Computed values

formula; space group; case; functional; remark; result
orthorhombic Au7ZnIn2Sb2; Fmmm, orthorhombic; Pt on the Au site (6-fold site), 1 in 14; GGA-PBEsol; doubtful: it relaxed to a cell whose proportions differ from the given one's by over 8%; density of states N(E) averaged over approximately E_F ± 0.4 eV 0.352 states/eV per atom
orthorhombic Sc4AsBi3; Cmmm, orthorhombic; neutral Bi vacancy (site 1 of 2), 32-atom cell; r2SCAN+SOC; -; density of states N(E) averaged over approximately E_F ± 0.4 eV 0.424 states/eV per atom
delta-AuSn; P6_3/mmc, hexagonal; -; HSEsol; -; density of states N(E) averaged over approximately E_F ± 0.4 eV 0.290 states/eV per atom
tetragonal HfRh4Zn2Si; P4/mmm, tetragonal; As on the Si site, 1 in 4; r²SCAN; -; density of states N(E) averaged over approximately E_F ± 0.4 eV 0.255 states/eV per atom
triclinic Mg5Rh4Ga2; P-1, triclinic; neutral Ga vacancy, 33-atom cell; HSE; -; density of states N(E) averaged over approximately E_F ± 0.4 eV 0.241 states/eV per atom
monoclinic BaCaLa2Rh; P2/m, monoclinic; -; r²SCAN; -; density of states N(E) averaged over approximately E_F ± 0.4 eV 0.967 states/eV per atom
orthorhombic Pd6CuZn2; Fmmm, orthorhombic; neutral H interstitial defect, 27-atom cell; GAM; -; density of states N(E) averaged over approximately E_F ± 0.4 eV 0.470 states/eV per atom
A15 triniobium aluminide; -; Rh on the Al site, 1 in 8; r²SCAN; -; density of states N(E) averaged over approximately E_F ± 0.4 eV 1.081 states/eV per atom
tetragonal Ba2SrFeO6; I4/m, tetragonal; -; HSE; -; "density of states N(E) averaged over approximately E_F ± 0.4 eV 0.167 states/eV per atom; spin polarization near E_F -73.07 %; largest atomic spin magnetic moment 2.656 Bohr magnetons"
L12 MnNi3; Pm-3m; Nb substituting for Ni, 1 in 24; r²SCAN; -; "density of states N(E) averaged over approximately E_F ± 0.4 eV 0.604 states/eV per atom; spin polarization near E_F -28.89 %; largest atomic spin magnetic moment 3.643 Bohr magnetons"
cubic YbHg; Pm-3m, cubic; Lu on the Yb site, 1 in 16; BEEF-vdW; doubtful; density of states N(E) averaged over approximately E_F ± 0.4 eV 0.513 states/eV per atom
γ-pentaniobium trisilicide; -; -; rMS-RPBEl; -; density of states N(E) averaged over approximately E_F ± 0.4 eV 0.684 states/eV per atom
rhombohedral RhPd3Te6; R3, rhombohedral; Se on the Te site (site 2 of 2), 1 in 18; r²SCAN; doubtful: it relaxed to a cell whose proportions differ from the given one's by over 8%; density of states N(E) averaged over approximately E_F ± 0.4 eV 0.541 states/eV per atom
tetragonal BaPtIn3; P4/nmm, tetragonal; -; GGA-PBEsol; -; density of states N(E) averaged over approximately E_F ± 0.4 eV 0.505 states/eV per atom
LaY3Te4; Cmmm; neutral Te vacancy (next to 1 La and 5 Y), 48-atom cell; HSE; -; density of states N(E) averaged over approximately E_F ± 0.4 eV 0.514 states/eV per atom
cubic MoAl12; Im-3, cubic; Be on the Al site, 1 in 48; r²SCAN; doubtful; density of states N(E) averaged over approximately E_F ± 0.4 eV 0.321 states/eV per atom
A15 trivanadium silicide; Pm-3n, cubic; Cr on the vanadium site, 4.17% Cr; r²SCAN; doubtful: the cells may differ in a second way, such as a distortion that only some of them made, so their differences needn't come from the stated change; density of states N(E) averaged over approximately E_F ± 0.4 eV 1.139 states/eV per atom
triclinic Nb2W2Se5Te3; P1, triclinic; P on the Te site (site 3 of 3), 1 in 6; rev-vdW-DF2; -; density of states N(E) averaged over approximately E_F ± 0.4 eV 0.584 states/eV per atom
tetragonal ordered ScAs0.5Sb0.5; P4/mmm, tetragonal; Bi on the As site, 1 in 8; GGA-PBEsol; -; density of states N(E) averaged over approximately E_F ± 0.4 eV 0.199 states/eV per atom
Zr6FeGa2; P-62m; -; HISS; -; density of states N(E) averaged over approximately E_F ± 0.4 eV 0.801 states/eV per atom
trigonal Zr6FeAs2; P31m, trigonal; Ga on the As site, 1 in 6; r2SCAN+rVV10; -; density of states N(E) averaged over approximately E_F ± 0.4 eV 0.918 states/eV per atom
monoclinic Zr3Ni2Si4; C2/m, monoclinic; neutral Si vacancy (4-fold site), 27-atom cell; HSE; -; density of states N(E) averaged over approximately E_F ± 0.4 eV 0.337 states/eV per atom
tetragonal MgSc2Al9; P4/mmm, tetragonal; -; HSE; -; density of states N(E) averaged over approximately E_F ± 0.4 eV 0.317 states/eV per atom
hexagonal Sc6CuTe2; P-62m, hexagonal; -; HISS; -; density of states N(E) averaged over approximately E_F ± 0.4 eV 0.649 states/eV per atom
monoclinic SrTl2As2; C2/m, monoclinic; -; GGA-PBEsol; -; density of states N(E) averaged over approximately E_F ± 0.4 eV 0.128 states/eV per atom
tetragonal Mg3Pt12Ag; P4/mmm, tetragonal; neutral Pt vacancy (site 3 of 5), 32-atom cell; r2SCAN-L; -; density of states N(E) averaged over approximately E_F ± 0.4 eV 0.769 states/eV per atom
GeSi8C; Imm2; neutral Ge interstitial, 50-atom cell; GGA-PBEsol; -; density of states N(E) averaged over approximately E_F ± 0.4 eV 0.059 states/eV per atom
BaPtPd2Ga4; R-3m; Al substituting for Ga (13-fold site), 1 in 16; r²SCAN; -; density of states N(E) averaged over approximately E_F ± 0.4 eV 0.350 states/eV per atom
D022 TaPd3; I4/mmm, tetragonal; -; TM; -; density of states N(E) averaged over approximately E_F ± 0.4 eV 0.395 states/eV per atom
Ru2PtGa3; P4/mmm; Co substituting for Ru, 1 in 8; HSE12s; -; density of states N(E) averaged over approximately E_F ± 0.4 eV 0.225 states/eV per atom
HfZr5N3; Cmmm; neutral Hf vacancy, 36-atom cell; vdW-DF2; -; density of states N(E) averaged over approximately E_F ± 0.4 eV 0.599 states/eV per atom
hexagonal Mg9Si5; P6_3/m, hexagonal; -; LDA; -; density of states N(E) averaged over approximately E_F ± 0.4 eV 0.102 states/eV per atom